According to MACE-MPA-0 (machine-learned potential), Be3Cd2Te5 [#119] has a V/N of 27.8 Å³ per atom.